Computed values

monoclinic Cl$_{4}$CsCuK [P2$_{1}$/m]; r2SCAN+U+rVV10; number of 5p electrons per cesium atom in filled states: 6.0; normalized first moment of the occupied Cs 5p projected density of states about the VBM: -6.33 eV; number of 3p electrons per potassium atom in filled states: 6.0; normalized first moment of the occupied K 3p projected density of states about the VBM: -11.70 eV; number of 3d electrons per copper atom in filled states: 9.3; normalized first moment of the occupied Cu 3d projected density of states about the VBM: -3.46 eV
tetragonal GeMg$_{2}$Pd$_{5}$Si$_{2}$ [P4/mbm]; DFT (r2SCAN); number of 4d electrons per palladium atom in filled states: 9.4; Pd 4d-band center vs. E$_{F}$ (occupied states): -3.89 eV; number of 4s electrons per germanium atom in filled states: 1.5; Ge 4s-band center vs. E$_{F}$ (occupied states): -9.03 eV; number of 4p electrons per germanium atom in filled states: 3.0; Ge 4p-band center vs. E$_{F}$ (occupied states): -3.63 eV
monoclinic CaMo$_{2}$O$_{10}$P$_{2}$ [C2/c]; r2SCAN+U; number of 4d electrons per molybdenum atom in filled states: 3.8; normalized first moment of the occupied Mo 4d projected density of states about the VBM: -4.17 eV; number of 3p electrons per phosphorus atom in filled states: 1.0; normalized first moment of the occupied P 3p projected density of states about the VBM: -7.37 eV; number of 2p electrons per oxygen atom in filled states: 5.0; normalized first moment of the occupied O 2p projected density of states about the VBM: -4.88 eV
Ba5TaN5 [Pbcm]; DFT (r2SCAN); number of 5p electrons per barium atom in filled states: 5.9; normalized first moment of the occupied Ba 5p projected density of states about the VBM: -12.59 eV; number of 5d electrons per tantalum atom in filled states: 3.2; normalized first moment of the occupied Ta 5d projected density of states about the VBM: -2.56 eV; number of 2p electrons per nitrogen atom in filled states: 4.5; normalized first moment of the occupied N 2p projected density of states about the VBM: -1.49 eV
LaAu2Sn2 [I4/mmm]; DFT (r2SCAN); number of 5d electrons per lanthanum atom in filled states: 2.0; La 5d-band center vs. E$_{F}$ (occupied states): -2.52 eV; number of 4f electrons per lanthanum atom in filled states: 0.2; La 4f-band center vs. E$_{F}$ (occupied states): -1.67 eV; number of 5d electrons per gold atom in filled states: 9.6; Au 5d-band center vs. E$_{F}$ (occupied states): -5.08 eV
SrYAgTe3 [Cmcm]; r2SCAN+rVV10; number of 4d electrons per silver atom in filled states: 9.9; normalized first moment of the occupied Ag 4d projected density of states about the VBM: -4.47 eV; number of 4d electrons per yttrium atom in filled states: 1.9; number of 5s electrons per tellurium atom in filled states: 1.8; normalized first moment of the occupied Te 5s projected density of states about the VBM: -10.91 eV; number of 5p electrons per tellurium atom in filled states: 4.9
La2AgAu4Al3 [P-4m2]; DFT (r2SCAN); number of 5d electrons per gold atom in filled states: 9.6; Au 5d-band center vs. E$_{F}$ (occupied states): -5.21 eV; number of 3p electrons per aluminum atom in filled states: 2.4; Al 3p-band center vs. E$_{F}$ (occupied states): -2.88 eV
CaCuIn2 [Cmcm]; DFT (r2SCAN); number of 3d electrons per copper atom in filled states: 9.7; Cu 3d-band center vs. E$_{F}$ (occupied states): -3.31 eV; number of 5s electrons per indium atom in filled states: 1.3; In 5s-band center vs. E$_{F}$ (occupied states): -5.72 eV; number of 5p electrons per indium atom in filled states: 2.6; In 5p-band center vs. E$_{F}$ (occupied states): -2.73 eV
double perovskite CrO$_{6}$SbSr$_{2}$ [I4/m]; r2SCAN+U; number of 2p electrons per oxygen atom in filled states: 5.2; normalized first moment of the occupied O 2p projected density of states about the VBM: -2.81 eV
orthorhombic Fr$_{2}$MnSe$_{2}$ [Ibam]; r2SCAN+rVV10; number of 3d electrons per manganese atom in filled states: 5.4; normalized first moment of the occupied Mn 3d projected density of states about the VBM: -2.29 eV; number of 4p electrons per selenium atom in filled states: 5.2; normalized first moment of the occupied Se 4p projected density of states about the VBM: -1.62 eV
CoRh3As4 [Pm]; DFT (r2SCAN); number of 4p electrons per arsenic atom in filled states: 3.4; As 4p-band center vs. E$_{F}$ (occupied states): -4.84 eV
cubic Al$_{16}$Rh$_{7}$Zr$_{6}$ [Fm-3m]; DFT (r2SCAN); number of 4d electrons per zirconium atom in filled states: 3.1; Zr 4d-band center vs. E$_{F}$ (occupied states): -1.69 eV; number of 4d electrons per rhodium atom in filled states: 8.5; Rh 4d-band center vs. E$_{F}$ (occupied states): -3.02 eV; number of 3p electrons per aluminum atom in filled states: 2.2; Al 3p-band center vs. E$_{F}$ (occupied states): -3.52 eV
RbBa2Mn2F11 [I4/mmm]; r2SCAN+U; number of 2p electrons per fluorine atom in filled states: 5.7; normalized first moment of the occupied F 2p projected density of states about the VBM: -3.75 eV
BaLa5Zn6 [Cmmm]; DFT (r2SCAN); number of 5p electrons per barium atom in filled states: 5.9; Ba 5p-band center vs. E$_{F}$ (occupied states): -13.84 eV; number of 5d electrons per lanthanum atom in filled states: 2.7; La 5d-band center vs. E$_{F}$ (occupied states): -1.57 eV; number of 4f electrons per lanthanum atom in filled states: 0.2; La 4f-band center vs. E$_{F}$ (occupied states): -0.92 eV
orthorhombic Ga$_{5}$Hf$_{2}$Ni$_{3}$ [Cmc2$_{1}$]; DFT (r2SCAN); number of 5d electrons per hafnium atom in filled states: 3.1; Hf 5d-band center vs. E$_{F}$ (occupied states): -2.71 eV; number of 3d electrons per nickel atom in filled states: 8.8; Ni 3d-band center vs. E$_{F}$ (occupied states): -2.26 eV; number of 4s electrons per gallium atom in filled states: 1.1; Ga 4s-band center vs. E$_{F}$ (occupied states): -7.05 eV
rhombohedral AlCa$_{2}$Rh$_{3}$ [R-3m]; DFT (r2SCAN); number of 4d electrons per rhodium atom in filled states: 8.6; Rh 4d-band center vs. E$_{F}$ (occupied states): -2.02 eV; number of 3p electrons per aluminum atom in filled states: 2.3; Al 3p-band center vs. E$_{F}$ (occupied states): -2.80 eV
orthorhombic AsMn$_{4}$P$_{3}$ [Pmm2]; DFT (r2SCAN); number of 3p electrons per phosphorus atom in filled states: 4.0; P 3p-band center vs. E$_{F}$ (occupied states): -4.05 eV
monoclinic GeLiO$_{5}$Sb [C2/c]; DFT (r2SCAN); number of 4s electrons per germanium atom in filled states: 0.5; normalized first moment of the occupied Ge 4s projected density of states about the VBM: -7.20 eV; number of 4p electrons per germanium atom in filled states: 1.0; normalized first moment of the occupied Ge 4p projected density of states about the VBM: -4.03 eV; number of 5s electrons per antimony atom in filled states: 0.7; normalized first moment of the occupied Sb 5s projected density of states about the VBM: -8.17 eV
orthorhombic Cs$_{2}$InP$_{2}$Rb [Ibam]; r2SCAN+rVV10; number of 5p electrons per cesium atom in filled states: 5.9; normalized first moment of the occupied Cs 5p projected density of states about the VBM: -9.61 eV; number of 4p electrons per rubidium atom in filled states: 6.0; normalized first moment of the occupied Rb 4p projected density of states about the VBM: -12.01 eV; number of 5s electrons per indium atom in filled states: 1.1; normalized first moment of the occupied In 5s projected density of states about the VBM: -5.32 eV
orthorhombic CuGaNb [Amm2]; DFT (r2SCAN); number of 4d electrons per niobium atom in filled states: 4.4; Nb 4d-band center vs. E$_{F}$ (occupied states): -1.73 eV; number of 3d electrons per copper atom in filled states: 9.6; Cu 3d-band center vs. E$_{F}$ (occupied states): -3.30 eV; number of 4s electrons per gallium atom in filled states: 1.0; Ga 4s-band center vs. E$_{F}$ (occupied states): -7.45 eV
orthorhombic Ru$_{2}$Te$_{2}$Y$_{5}$ [Cmcm]; r2SCAN+rVV10; number of 5p electrons per tellurium atom in filled states: 4.6; Te 5p-band center vs. E$_{F}$ (occupied states): -3.88 eV
scheelite-type LaMo$_{2}$NaO$_{8}$ [I-4]; DFT (r2SCAN); number of 2p electrons per oxygen atom in filled states: 4.7; normalized first moment of the occupied O 2p projected density of states about the VBM: -1.88 eV
Y2Ir3Pd2B4 [Fmmm]; DFT (r2SCAN); number of 4d electrons per yttrium atom in filled states: 2.0; Y 4d-band center vs. E$_{F}$ (occupied states): -3.20 eV; number of 5d electrons per iridium atom in filled states: 7.8; Ir 5d-band center vs. E$_{F}$ (occupied states): -4.32 eV; number of 4d electrons per palladium atom in filled states: 9.1; Pd 4d-band center vs. E$_{F}$ (occupied states): -4.07 eV
tetragonal Cd$_{3}$Zr$_{5}$ [P4/mmm]; DFT (r2SCAN); number of 4d electrons per zirconium atom in filled states: 3.3; Zr 4d-band center vs. E$_{F}$ (occupied states): -1.43 eV; number of 4d electrons per cadmium atom in filled states: 9.9; Cd 4d-band center vs. E$_{F}$ (occupied states): -8.93 eV
rhombohedral BiFeLa$_{3}$ [R3m]; r2SCAN+rVV10; number of 5d electrons per lanthanum atom in filled states: 2.3; La 5d-band center vs. E$_{F}$ (occupied states): -2.20 eV; number of 4f electrons per lanthanum atom in filled states: 0.2; La 4f-band center vs. E$_{F}$ (occupied states): -1.62 eV; number of 3d electrons per iron atom in filled states: 7.0; Fe 3d-band center vs. E$_{F}$ (occupied states): -2.07 eV
Li2In5 [P4/mbm]; DFT (r2SCAN); number of 5s electrons per indium atom in filled states: 1.2; In 5s-band center vs. E$_{F}$ (occupied states): -5.24 eV; number of 5p electrons per indium atom in filled states: 2.1; In 5p-band center vs. E$_{F}$ (occupied states): -2.91 eV
tetragonal Cl$_{2}$K$_{2}$ORb$_{2}$ [I4/mmm]; r2SCAN+rVV10; number of 4p electrons per rubidium atom in filled states: 6.0; normalized first moment of the occupied Rb 4p projected density of states about the VBM: -12.09 eV; number of 3p electrons per potassium atom in filled states: 6.0; normalized first moment of the occupied K 3p projected density of states about the VBM: -13.76 eV; number of 2p electrons per oxygen atom in filled states: 5.4; normalized first moment of the occupied O 2p projected density of states about the VBM: -0.54 eV
monoclinic AgO$_{4}$Te [P2$_{1}$/c]; DFT (r2SCAN); number of 4d electrons per silver atom in filled states: 9.4; normalized first moment of the occupied Ag 4d projected density of states about the VBM: -3.02 eV; number of 5s electrons per tellurium atom in filled states: 0.7; normalized first moment of the occupied Te 5s projected density of states about the VBM: -10.79 eV; number of 5p electrons per tellurium atom in filled states: 1.3; normalized first moment of the occupied Te 5p projected density of states about the VBM: -6.70 eV
orthorhombic CoNdSb$_{3}$ [Pbcm]; DFT (r2SCAN); number of 5p electrons per antimony atom in filled states: 3.4; Sb 5p-band center vs. E$_{F}$ (occupied states): -3.19 eV
triclinic C$_{12}$H$_{13}$F$_{3}$N$_{2}$O$_{5}$ [P1]; r2SCAN+rVV10; number of 2p electrons per carbon atom in filled states: 2.5; normalized first moment of the occupied C 2p projected density of states about the VBM: -5.77 eV; number of 1s electrons per hydrogen atom in filled states: 0.6; normalized first moment of the occupied H 1s projected density of states about the VBM: -6.42 eV; number of 2p electrons per oxygen atom in filled states: 4.7; normalized first moment of the occupied O 2p projected density of states about the VBM: -3.85 eV
K2AgClF6 [P-1]; DFT (r2SCAN); number of 3p electrons per potassium atom in filled states: 6.0; normalized first moment of the occupied K 3p projected density of states about the VBM: -10.62 eV; number of 4d electrons per silver atom in filled states: 8.9; normalized first moment of the occupied Ag 4d projected density of states about the VBM: -3.78 eV; number of 3p electrons per chlorine atom in filled states: 4.6; normalized first moment of the occupied Cl 3p projected density of states about the VBM: -1.53 eV
monoclinic Cl$_{6}$CoNi$_{2}$ [C2/m]; r2SCAN+U+rVV10; number of 3d electrons per nickel atom in filled states: 8.3; normalized first moment of the occupied Ni 3d projected density of states about the VBM: -3.04 eV; number of 3d electrons per cobalt atom in filled states: 7.2; normalized first moment of the occupied Co 3d projected density of states about the VBM: -2.85 eV; number of 3p electrons per chlorine atom in filled states: 5.5; normalized first moment of the occupied Cl 3p projected density of states about the VBM: -2.25 eV